formula & system & functional & lowest zone-center optical phonon frequency (negative if imaginary) [cm⁻¹] \\
\hline
MoPt2-type WPt$_{2}$ & -1.5% uniaxial strain along [100] & DFT (r2SCAN) & 109.5 \\